Simulation summary

| Crystal | Symmetry | Case | Functional | Energy of formation [eV per atom] |
|---|---|---|---|---|
| TiNbO4 | Pc | - | r²SCAN+U | -3.10 |
| Tl2PdSe2 | Pm-3m | - | hybrid DFT (HSE06) | -0.37 |
| Bi2GeO5 | Cmc2_1 | - | DFT (PBEsol) | -1.47 |
| K2YHf2O2N3 | R-3m | - | DFT (r2SCAN) | -2.15 |
| RuIrSb5Te | C2/m | - | DFT (r2SCAN) | -0.34 |
| Th4CHS | Imma | - | DFT (r2SCAN) | -0.73 |
| CuGaSb2 | Pca2_1 | - | r²SCAN+rVV10 | 0.05 |
| zircon-type TiSiO4 | - | no spin | DFT (r2SCAN) | -3.05 |
| CdZn(CN2)2 | I2_12_12_1 | - | hybrid DFT (HSE06) | 0.01 |
| PtTe5 | P2_1/m | - | DFT (r2SCAN) | -0.13 |
| Ba2PdV2O8 | C2/m | - | DFT (r2SCAN) | -2.65 |
| Sb2Te | P-3m1 | - | r²SCAN+rVV10 | -0.04 |
| NaBa2InTe3 | R3m | - | r²SCAN+rVV10 | -1.42 |
| ZrNbBeB3 | P3m1 | - | DFT (r2SCAN) | -0.83 |
| Ho8Bi3O8Te | P-3m1 | - | DFT (r2SCAN) | -2.96 |
| CuSF | P-1 | - | DFT (r2SCAN) | -0.97 |